Simulation summary

t-Hf0.5Zr0.5O2 (100) slab in vacuum (P42/nmc, 8 cation layers), orientation given in the axes of a 3.6 × 3.6 × 5.2 Å cell, Hf planes alternating with Zr planes, 2 H2O per surface, in-plane cell area 37 Å² by r²SCAN+rVV10 (remark: not checked against measurements) → ⟨M–H2O⟩ bond length for surface H2O on 1 metal center 2.31 Å, average Bader charge of surface H2O bonded to 1 cation 0.01 e
freestanding (101)-oriented ZrO2 thin film 8 cation layers thick, cut from the ferroelectric orthorhombic Pca2_1 phase, polar axis ∥ c, double-sided H2O adsorption at 2 per 37 Å² per face by r²SCAN+rVV10 (remark: not checked against measurements; it may have no barrier to the lower form; only metastable) → d_avg(H2O–cation) for 1-coordinate H2O at the positive polar surface 2.32 Å, mean Bader charge on H2O bonded to 1 cation at the positive polar face 0.01 e
a free-standing (011) film of 12 cation layers cut from polar orthorhombic (Pca21) HfO2, polar axis c, with 3 H2O taken up on each face and 1 × (H⁺ taken off on the positive face and H⁺ added on the negative face) per 37 Å² cell by r²SCAN+rVV10 (remark: not checked against measurements) → d_avg(H2O–cation) for 1-coordinate H2O at the positive polar surface 2.16 Å, mean Bader charge on H2O bonded to 1 cation at the positive polar face 0.01 e